one Ti atom on free-standing graphene with a single C vacancy, at 6% biaxial tension | RPBE on r2SCAN+rVV10 geometries (remark: not checked against measurements; leaving the opening costs more) | barrier to cross the sheet from its landing position 2.05 eV
SiBr adsorbed on Si-terminated C54-TiSi2(111) | rev-vdW-DF2 | net QTAIM charge on the adsorbate -0.38 e | adsorption-induced work function shift Δφ for a surface area of 1.36 nm² per adsorbate 0.10 eV | top harmonic vibrational frequency of the adsorbed species 432 cm-1
gas-phase reaction Cr(hfac)3 → Cr(hfac)2 + hfac, hfac: hexafluoroacetylacetonato | a collision-limit estimate on ωB97M-V//PBE0-D3(BJ) (remark: not checked against measurements) | upper bound on log10(k∞/s⁻¹) at 200 °C -14.2 | upper bound on log10(k∞/s⁻¹) at 300 °C -7.8 | upper bound on log10(k∞/s⁻¹) at 400 °C -3.3
CH3C(CH2)OH* → CH3C(CH)OH* + H* on Ru(10-15) | harmonic transition-state theory on optB88-vdW//rev-vdW-DF2 (remark: the same calculation in rev-vdW-DF2 missed its lab check on barriers) | log10 of the forward rate coefficient in s⁻¹ at 200 °C 7.7 | log10 of the forward rate coefficient in s⁻¹ at 300 °C 8.6 | log10 of the forward rate coefficient in s⁻¹ at 400 °C 9.2 | log10 of the reverse rate constant in s⁻¹ at 300 °C, per site at unit coverages 6.9 | log10 of the reaction probability per incident gas molecule at 300 °C 0.0
MgAg2Cd intermetallic (space group Fm-3m) | r2SCAN + Boltzmann transport (remark: this method missed its lab check) | electron mean free path λ at 295 K, from the ρλ product and the phonon-limited resistivity 21.3 nm | λe (current-weighted, T = 295 K) 22.3 nm
Ni(cyclo[CCHCHCHCH])Cp adsorbed on Ni-terminated δ-Ni2Si(100) (axes b < a < c) | rev-vdW-DF2 | d_min(Ni–Si), adsorbate Ni to surface Si 2.32 Å | nearest-neighbour distance from adsorbate Ni to surface Ni 2.63 Å | d_min(C–Ni), adsorbate C to surface Ni 2.09 Å | longest intra-adsorbate C-C bond length 1.48 Å | maximum Ni-C bond length within the adsorbate 2.02 Å
amorphous Si3N4 with 4.3 NH2 and 4.3 NH per nm², reaction N-H* + MoCl5 → N-MoCl4* + HCl at a full inhibitor layer of 2,2,6,6-tetramethyl-3,5-heptanedione (enol) (bound by Hthd + NH2* → C11H19O2* + NH3; 1.7 per nm²), less one molecule per cell,, 1.16 nm² cell, gas at 10 Pa | transition-state theory on HSE06-D3(BJ)//r2SCAN+rVV10 (remark: not checked against measurements; an unconfirmed saddle; its edge-sharing tetrahedra may be unusually reactive; one patch of a glass that a learned potential made; the reference layer relaxed to a lower form; the slab has a lower form; with estimated vibrations) | log kb (base 10, backward reaction, s⁻¹) at 400 °C 9.9 | log10 of the reaction probability per surface collision at 400 °C 0.0
AuAl intermetallic (space group P2_1/m), randomly distributed Al vacancies, concentration 12% on the aluminum sublattice, 6.0 per 100 sites overall | r2SCAN on PBEsol geometries (remark: the perfect host distorts too; a cell changed shape, which a film might not allow) | N(EF) 0.24 states/(eV atom)
AuAl2 (space group Fm-3m), interstitial C, most stable site, C next to 4 Al and 1 Au, C taken from CH4 with release of H2 | DFT (r2SCAN) (remark: not checked against measurements) | solution energy without ZPE correction 4.51 eV | heat of solution with zero-point correction 3.94 eV
Si2N2O (space group Cmc2_1), C-for-N substitution neighboring H in an interstitial position, charge 0, C1 symmetry, local vibrational mode: the only one, mainly a stretch of C-H | DFT (r2SCAN) | harmonic wavenumber 2976 cm-1 | ω_harm (defect H → D) 2180 cm-1 | harmonic frequency with ¹³C substituted for ¹²C at the defect C atom 2968 cm-1
amorphous In-Zn-O with In:Zn = 2:1, random atom, pristine structure | HSE06 ΔSCF on r2SCAN geometries (remark: not checked against measurements; a learned potential made the glass) | In 3d ⟨ΔEb⟩ over 4 sites (zero at the mean In binding energy of the film without defects) -0.10 eV | ΔBE(In 3d) relative to the In mean in the defect-free film (min of 4 sites) -0.26 eV | highest In 3d core-level shift among 4 sites, relative to the mean In 3d binding energy of the defect-free film 0.05 eV | dispersion (1 s.d.) of indium 3d core-level shifts among 4 sites 0.13 eV | O 1s ⟨ΔEb⟩ over 16 sites (zero at the mean O binding energy of the film without defects) 0.00 eV | ΔBE(O 1s) relative to the O mean in the defect-free film (min of 16 sites) -0.55 eV
Ta2N (space group P-31m), Li migration by the interstitial mechanism | DFT (r2SCAN) | Bader charge on Li in the most stable configuration 0.73 e | magnetic moment of the lithium atom in the minimum-energy configuration 0.0 μB | relaxation volume Ω_rel of the lowest-energy state 6.5 Å³ | minimum Li-N distance in the ground state 2.18 Å | minimum Li-Ta distance in the ground state 2.23 Å
wurtzite-type ZnO with beryllium substituted on 41.7% of the cation sites, 0 GPa, one Zn28Be20O48 quasirandom supercell, spatially uniform +P to −P switching through P6_3/mmc | r2SCAN+rVV10 (remark: not checked against measurements) | polarisation switching barrier 223.4 meV per formula unit | energy offset of the reversed-polarization state from the starting state, without dopant migration 1.2 meV per formula unit | spontaneous polarisation along c, taken as half the switched charge 99.7 μC/cm2
isolated system of one neutral rubidium atom and one neutral tin atom, lowest state identified, negative values mean the tin end is negative | scalar-relativistic r2SCAN | μ at 1.3 Å separation -6.68 D | μ at 1.4 Å separation -6.88 D | μ at 1.5 Å separation -6.99 D | μ at 1.6 Å separation -7.05 D | μ at 1.8 Å separation -7.11 D | μ at 2 Å separation -7.17 D
a-InGaZnO4 at a low density of 5.24 g/cm³, Ga atom (bonded to 4 O; 3.67 Å from the defect) at an O vacancy (charge +2; the missing O was bonded to 1 In and 2 Ga; nearest metals Ga at 1.9 Å, Ga at 2.0 Å, In at 2.6 Å, In at 3.0 Å and Zn at 3.5 Å) | DFT (r2SCAN) (remark: not checked against measurements; a learned potential made the glass; without the cell's charged background, about 0.2 eV higher per unit of positive charge; with the core hole its sign may differ) | initial-state Ga 1s core-level binding energy shift relative to the Ga average in the defect-free film 0.46 eV | initial-state contribution to the Ga 1s binding energy shift, referenced to the same atom with no defect present 0.23 eV
Al substituting for Sc at the asymmetric 35.4° grain boundary (1 -4 1)/(-11 -4 5) (Σ27) in L12 Al3Sc, lowest arrangement found, 0.94 antisite atoms per nm² | r2SCAN + Landauer transport (remark: this method missed its lab check on pure metals' clean boundaries; includes any change in the boundary's own structure) | additional specific resistance due to the solute -0.129 fΩ m²
Mn at the Σ11 (113)[1-10] STGB in fcc Ir, substitutional solute on the Ir site, 8.16 atoms nm⁻² | LDA + Landauer transport (remark: the same calculation in r2SCAN missed its lab check on pure metals' clean boundaries; what a magnetic solute adds depends strongly on the functional; may not be converged) | additional specific resistance due to the solute 0.204 fΩ m² | specific resistance 0.480 fΩ m² | mean electron reflectance 49.7 % | specific Landauer conductance (per unit area) 1.035 ×10¹⁵ S/m²
gaseous isopropoxodimethylgallium (GaMe2(OiPr)), Ga atom (bonded to O and 2 C), isolated molecule | RPBE ΔSCF on r2SCAN+rVV10 geometries (remark: its lab check passed, but lacked some of these elements) | Ga 2p3/2 CLS (ref. Ga bound to 3 C in GaMe3 gas) 0.11 eV
(001) slab in vacuum with 6 cation layers cleaved from bulk θ-Al2O3 (space group C2/m), indexed on a 11.8 × 2.9 × 5.6 Å cell, 2×1 cell, with 1 × (O replaced by 2 Cl) on each face per 34 Å² cell | r2SCAN+rVV10 (remark: not checked against measurements) | average metal–oxygen bond distance for surface O bonded to 4 cations 1.92 Å | average Bader charge on surface O atoms bonded to 4 cations -1.68 e
monoclinic (P21/c) HfO2 with Sm on 6.25% of the cation sites and compensating vacancies on 1.56% of the O sites, stress-free, one quasi-random Hf30Sm2O63 cell | r2SCAN+rVV10 (remark: not checked against measurements) | energy above the polar orthorhombic phase (Pca2_1) -25.2 meV per formula unit
Co(cyclo[CCHCHCHCH])(CO)2 adsorbed on Si-terminated CoSi2(111) precovered with 1.3 Co(Cp) per nm², slab cell with a surface area of 1.49 nm² | optB88-vdW//rev-vdW-DF2 (remark: the same calculation in rev-vdW-DF2 missed its lab check on clean surfaces) | E_f (vs. Co(s), CH4(g), H2O(g), H2(g)) 8.46 eV
reaction NiI(NH2)(g) + e⁻ → Ni(NH2)(g) + I⁻(g) | B2GP-PLYP-D3(BJ)//ωB97X-D3(BJ) (remark: not checked against measurements; spin-contaminated; an electronic state is unsure) | thermochemical onset at 0 K 0.55 eV
clean C54 TiSi2(001) versus amorphous HfO2 with 6.7 OH groups per nm², initial uptake of MoO2Cl2 after the inhibitor pyridine (100 Pa; a full layer wherever it stays), p_precursor = 10 Pa | transition-state theory on r2SCAN+rVV10 (no better than guessing on published processes) (remark: this method missed its lab check on sticking probabilities; first steps on ideal surfaces, not a film's selectivity; one patch of a glass that a learned potential made; the limits are for a further step that takes 1 s or no time; the slab has a lower form; this approach missed its lab check on selectivity; uptake on TiSi2(001) is rough) | lower end of the estimated range of log10 of the TiSi2(001) versus HfO2 uptake-rate ratio at 400 °C -1.7 | lower end of the estimated range of log10 of the TiSi2(001) versus HfO2 uptake-rate ratio at 550 °C -4.7 | log10(r_TiSi2(001)/r_HfO2) upper bound (400 °C) 0.0 | log10(r_TiSi2(001)/r_HfO2) upper bound (550 °C) 0.0
Zr substituting for Ni at the Σ5 (210)[001] symmetric tilt grain boundary in CsCl-type NiAl, one solute atom per 0.73 nm² | DFT (r2SCAN) (remark: not checked against measurements; a lower, rearranged form isn't counted; the host has moments that may be an artifact) | change in Griffith work of interfacial separation per solute atom (Rice-Wang, negative if embrittling), solute at the energetically preferred site on either fracture surface -1.77 eV | change in ideal work of separation per area, solute in its most stable free-surface site on either side -0.39 J m⁻² | energy to transfer the solute from a substitutional site in bulk NiAl to its most stable site on either fracture surface -3.40 eV